First-principles data

crystal & symmetry & case & method & result \\
\hline
VOsIrZn & F-43m & - & PBE & net spin moment 0.00 Bohr magnetons per atom \\
AsCs$_{2}$F$_{5}$ & Cm & - & r2SCAN & ΔE$_{f}$ -2.68 eV atom⁻¹ \\
BaCuFeS3 & Ama2 & transition: Néel & r2SCAN fit to orders, Monte Carlo & Néel point from a spin-model fit to magnetic orders 437 K \\
silver fluoride AgF$_{2}$ & Cmce & bands: r2scan & r2SCAN & bandwidth W of the frontier d band 1.77 eV; t$_{max}$ (frontier d bands) 0.210 eV; number of dimensions spanned by the strong hopping paths 2; spread of the on-site energies of the frontier d orbitals 0.00 eV \\
MoNi$_{6}$Zn intermetallic & Pmm2 & - & r2SCAN & theoretical VBM–CBM gap 0.00 eV \\
Li3Fe2O5 & C2/m & - & r2SCAN+U & theoretical VBM–CBM gap 0.64 eV \\
strontium manganese nitride Sr$_{3}$MnN$_{3}$ & P6$_{3}$/m & - & r2SCAN & V/N 19.1 Å3/atom \\
beryllium chromium oxide BeCr$_{3}$O$_{6}$ & P2$_{1}$ & - & r2SCAN+U & net spin moment 0.80 Bohr magnetons per atom \\
KMo2F6 & I4/mmm & - & r2SCAN+U & V/N 17.5 Å3/atom \\
CCd$_{2}$Cl$_{2}$N$_{2}$ & C2/m & - & r2SCAN & theoretical smallest direct gap 3.23 eV \\
Ca$_{2}$La$_{2}$O$_{3}$Te$_{2}$ & I4/mmm & - & HSE06 & theoretical smallest direct gap 3.03 eV \\
Li2CaAmH6 & Fm-3m & - & r2SCAN & calculated density 5.15 g/cm3; energy relative to the most stable decomposition products 29 meV atom⁻¹; E$_{coh}$ 2.69 eV atom⁻¹; DOS(E$_{F}$) 0.04 per eV per atom \\